SevenNet-0 (machine-learned potential) gives ZnCdTe2 (space group Pmn21) an energy of mixing from ZnTe and CdTe in the P42/mnm structure of 12.04 meV/atom.
DFT-r2SCAN gives tetragonal bismuth oxyselenide (space group No. 139) (+1% biaxial strain in the (100) plane) a calculated smallest direct gap of 1.648 eV.
DFT-PBEsol gives hexagonal NaNbO2 (space group No. 194) a bulk modulus of 153 GPa.
DFT-r2SCAN predicts that tetragonal PdPt3 (space group No. 139) (-1.5% biaxial strain in the (001) plane) has a volume of 15.0 Å³/atom.
rVV10 gives NiCoS2 (space group P-4m2) (+1.5% uniaxial strain along [100]) a magnetic moment of 0.00 μB/atom.
r2SCAN+rVV10 predicts that 1T-vanadium disulfide (space group No. 164) has a volume of 17.6 Å³/atom.
rev-vdW-DF2 gives monoclinic Bi2La2PSbY2 (space group No. 10) a volume of 31.4 Å³/atom.
DFT-PBEsol gives rhombohedral SbTeY2 (space group No. 160) a volume of 28.8 Å³/atom.